orthorhombic GaTi2Si3 (010) surface (Amm2, #38), 7.1 Å thin film by PBEsol → work function 4.22 eV
rhombohedral HfLaP2 (R-3m, #166), neutral P self-interstitial (P_i), cell size N_atoms = 28 by r2SCAN → density of states within about 0.4 eV of the Fermi level 0.339 states/eV per atom
monoclinic RhLaGe (010) surface (C2/m, #12), 8.8 Å thin film by WC → work function 3.23 eV
BaPbFeNbO6 (F-43m) by PBEsol → net moment 0.49 μB/atom
orthorhombic Ni4Pt3Co2Fe3 (Pmm2, #25), Pd replacing Ni (Pd_Ni) (next to 4 Fe, 2 Ni and 6 Pt), on 1 of 16 sublattice sites by GAM (remark: doubtful: it includes the strain energy of another functional's geometry) → substitution energy 0.22 eV
PdTi2Ge2 (P4/mbm), (100) surface, 9.6 Å film by r2SCAN-L → density of states within about 0.2 eV of the Fermi level 0.980 states/eV per atom
HgBi2 (P-3m1), (10-10) surface, 3.9 Å film by HSE06 → density of states within about 0.2 eV of the Fermi level 0.403 states/eV per atom
orthorhombic In2Au5Pd (Pbam, #55) by HSEsol → density of states within about 0.4 eV of the Fermi level 0.291 states/eV per atom
RhPdNiAl (F-43m), (110) surface, 6.3 Å film by TM → density of states within about 0.2 eV of the Fermi level 0.781 states/eV per atom, spin polarisation near the Fermi level -56.43 %, largest spin moment on one atom 0.842 μB
hexagonal Hf2As (10-10) surface (P-62m, #189), 18.7 Å thin film by PBEsol → density of states within about 0.2 eV of the Fermi level 0.636 states/eV per atom
triclinic SnGe6 (P-1, #2), Si replacing Sn (Si_Sn), on 1 of 4 sublattice sites by LDA → substitution energy -0.11 eV
tetragonal GeSc2Te4 (100) surface (I-4m2, #119), 8.7 Å thin film by rSCAN (remark: doubtful: it includes the strain energy of another functional's geometry) → surface energy 0.29 J/m2
L12 FeNi3 (Pm-3m, #221), Ge replacing Ni (Ge_Ni), on 1 of 24 sublattice sites by WC (remark: doubtful: it includes the strain energy of another functional's geometry) → substitution energy -0.10 eV
rhombohedral WO3 (R-3c, #167) by DD-PBE0 → median energy of the optical transitions 4.801 eV
monoclinic CoLaN3 (010) surface (C2/m, #12), 8.0 Å thin film by HISS → calculated smallest direct gap 1.544 eV
hexagonal CaBa3 (11-20) surface (P-6m2, #187), 6.3 Å thin film by LDA (remark: doubtful: it includes the strain energy of another functional's geometry) → surface energy 0.44 J/m2